Calculated properties

Task: estimate the DFT (r2SCAN) result for Li3Co3RuO8 (No. 166).
Answer: maximum atom-resolved spin moment 1.490 Bohr magnetons

Task: estimate the DFT-PBEsol result for a free-standing 2D crystal of CoNiO4.
Answer: workfunction 7.62 eV